Computed values

TiMoVCrC₂ [P4mm]; DFT-HSE06 (remark: without LO-TO splitting); top optical phonon 740 cm⁻¹
Cu₂Ag₂SnSb [P4mm]; DFT-r2SCAN (remark: without LO-TO splitting); top optical phonon 179 cm⁻¹
PdNi₂AgSn₂ [Cmmm]; PET-OMat-S (machine-learned potential) (remark: without LO-TO splitting); top optical phonon 240 cm⁻¹
SrCaAu2Zn [Imm2], +1% uniaxial strain along [001]; DFT-PBEsol (remark: without LO-TO splitting); top optical phonon 163 cm⁻¹